Q: What does r2SCAN give for AsO5Ta in P4/nmm?
A: The electron band mass is 0.89 m_e.